Simulation summary

As measured, undoped SiO2 (amorphous, fused silica) has a band gap of 9.0 eV (298 K). Within HSE06@PBE, a F atom occupying an O lattice site (FO) in β-cristobalite SiO₂ (space group I-42d, #122) (1 out of 16) is found to have a calculated largest energy gap near the Fermi level of 5.695 eV, a calculated HOMO-LUMO gap of 0.895 eV, a net spin magnetisation per cell of 1 Bohr magnetons and a maximum atom-resolved spin moment of 0.160 Bohr magnetons.